Calculated properties

KNaSb2O6 (space group R3, #146), neutral point defect Na_{K}, pure-element reservoirs, 40-atom supercell / LAK (remark: doubtful: it includes the strain energy of another functional's geometry) / formation energy 0.3 eV
ordered Ga0.75Al0.25Sb (space group Cm, #8), neutral point defect V_{Sb} (site 1 of 6), pure-element reservoirs, 32-atom supercell / PET-MAD-S 1.6 (machine-learned potential) / formation energy 3.4 eV
zinc blende ZnSe, neutral point defect V_{Se}, Zn-rich limit, 32-atom supercell / RPBE (remark: doubtful: it includes the strain energy of another functional's geometry) / formation energy 1.4 eV
CdHgSSe (space group P3m1, #156), neutral point defect V_{Hg}, pure-element reservoirs, 36-atom supercell / SevenNet-0 (machine-learned potential) / formation energy 1.3 eV
Zn3SSeTe (space group P3m1, #156), neutral point defect Te_{Se}, pure-element reservoirs, 24-atom supercell / PET-OMat-S (machine-learned potential) / formation energy 0.6 eV
CsH2PO4 (space group P2_1/m, #11), neutral point defect V_{O} (site 1 of 3), pure-element reservoirs, 32-atom supercell / GGA-PBEsol / formation energy 3.6 eV
YB2C2 (space group P4/mbm, #127), neutral point defect V_{C}, pure-element reservoirs, 40-atom supercell / GGA-PBEsol / formation energy 3.3 eV
ordered Ge0.875Si0.125 (space group Amm2, #38), neutral point defect Ge_{Si}, Ge-rich limit, 32-atom supercell / PET-OMAD-S (machine-learned potential) / formation energy 0.0 eV